First-principles data

Cl⁻ production by DEA to gas-phase AlCl2(OSiH3) with AlCl(OSiH3) as the neutral fragment
functional: B2GP-PLYP-D3(BJ)//ωB97X-D3(BJ)
remark: not checked against measurements
thermochemical reaction threshold ΔE(0 K): 1.44 eV

gas-phase EI fragmentation pathway IrO<sub>2</sub>(OH)<sub>2</sub> + e⁻ → [IrO<sub>2</sub>(OH)]⁺ + OH + 2e⁻
functional: PBE0-D3(BJ)//ωB97X-D3(BJ)
remark: not checked against measurements
thermochemical reaction threshold ΔE(0 K): 11.94 eV